When a Zn atom (neighbours O at 1.95, 1.96 and 2.20 Å; nearest metal Zn at 2.72 Å; 1.81 Å from the defect) with the most spin in its sphere at an O vacancy (charge +1; the missing O was bonded to 1 Ga and 3 Zn; nearest metals Zn at 1.8 Å, Zn at 2.1 Å, Zn at 2.3 Å, Ga at 2.7 Å and Zn at 2.9 Å) in a-In–Ga–Zn–O with cation ratio In:Ga:Zn = 1:3:6 is calculated with r2SCAN (remark: a learned potential made the glass; this form is never the stable one in HSE06), the s-orbital spin population in the atom's PAW sphere is 0.079 electrons, the p component of the local spin magnetization in the PAW sphere is 0.065 electrons and the local d spin magnetization in the PAW sphere is 0.004 electrons.

When the reaction CH2OH* → CHOH* + H* on Ru/Si-terminated CsCl-type RuSi(110) is calculated with optB88-vdW//rev-vdW-DF2 (remark: not checked against measurements), the energy change of the surface reaction, each species adsorbed on its own is 0.13 eV.